intermetallic Mo₃Rh₂Pt (P4/mmm, no. 123)
functional: r2SCAN meta-GGA
DOS within ~0.2 eV of EF: 0.564 states/eV per atom
unscreened plasma energy averaged over polarisation directions: 6.200 eV
intraband plasma frequency ωp (E ∥ ab): 6.708 eV
product of resistivity and electron mean free path, averaged over directions: 9.287 10⁻¹⁶ Ω m²
product of resistivity and electron mean free path in the ab plane: 7.793 10⁻¹⁶ Ω m²
c-axis resistivity scaling figure of merit (ρ0λ): 15.06 10⁻¹⁶ Ω m²

intermetallic ZrAuGa (P6₃/mmc, no. 194)
functional: SCAN+rVV10
DOS within ~0.2 eV of EF: 0.645 states/eV per atom
E − E(F4̄3m): 43.62 meV/atom

tantalum zirconium molybdenum phosphide (Ta₂ZrMoP₄) (Pmm2, no. 25)
functional: WC
remark: doubtful: it includes the strain energy of another functional's geometry
ΔHf: -0.99 eV atom⁻¹

wurtzite-derived Mg₂PN₃, under biaxial strain of +1% in the (100) plane
functional: r2SCAN meta-GGA
remark: without LO-TO splitting
maximum zone-center phonon frequency (no LO-TO splitting): 997 cm⁻¹

platinum vanadium silicide (PtV₂Si₂) (P4/mbm, no. 127)
functional: HSE06 hybrid DFT
calculated electronic band gap: 0.00 eV

AgAuTlBiCl₆ (R3, no. 146)
functional: DFT (PBEsol)
mean atomic volume: 27.9 Å³ per atom

In₂AlAs₂Bi (Cm, no. 8)
functional: PET-OMat-S (machine-learned potential)
bulk modulus: 45 GPa

W4CuAgAl6 (C2/m)
functional: MACE-MPA-0 (machine-learned potential)
G_VRH: 62.55 GPa
Young's modulus (Voigt–Reuss–Hill average): 168.5 GPa
ν_VRH: 0.347
longitudinal sound velocity vl (polycrystalline): 5.169 km s⁻¹
vt (polycrystal): 2.501 km s⁻¹
Debye temperature from elastic constants: 340.9 K